formula & symmetry & method & result \\
\hline
C$_{10}$H$_{11}$N$_3$O$_2$ & P$\bar{1}$ & r2SCAN+rVV10 & volume 9.2 Å³/atom \\
Sr3MgRe2N6 & P-3m1 & r²SCAN & mean Bader charge (Sr) 1.55 e; mean Bader charge (Mg) 1.74 e; mean Bader charge (Re) 1.31 e; mean Bader charge (N) -1.50 e \\
Ti$_2$IrTe$_6$ & C2/m & r2SCAN+rVV10 & energy of formation -0.62 eV/atom \\
Sr$_2$CaPt$_9$ & R$\bar{3}$m & r²SCAN & interband ε2 (0.5 eV) 70; interband ε2 (0.75 eV) 46; interband ε2 (1 eV) 49; interband ε2 (1.25 eV) 37; interband ε2 (1.5 eV) 37; interband ε2 (2 eV) 21 \\